First-principles data

r2SCAN+rVV10 predicts that monoclinic Ag<sub>2</sub>CeRb<sub>2</sub>Se<sub>4</sub> [C2/m, No. 12] has a nearest-neighbour bond length d(Ag–Se) of 2.63 Å, a nearest-neighbour bond length d(Ce–Se) of 2.87 Å and a nearest-neighbour bond length d(Rb–Se) of 3.45 Å.
DFT (r2SCAN) gives monoclinic FLaO<sub>3</sub>Se [P2<sub>1</sub>/c, No. 14] an oxygen 2p occupation number per atom of 4.8, a centroid of the occupied O 2p PDOS (E<sub>VBM</sub> = 0) of -2.48 eV, a fluorine 2p occupation number per atom of 5.5 and a centroid of the occupied F 2p PDOS (E<sub>VBM</sub> = 0) of -3.45 eV.